Calculated properties

| formula | space group | functional | remark | energy of mixing from Ca2RuZn3 and Cd2RuZn3 in the R-3m structure [meV/atom] |
|---|---|---|---|---|
| CaCdRuZn3 | R3m | r²SCAN+D3(BJ) | doubtful: the cell and its end members may not have kept one structure | -75.14 |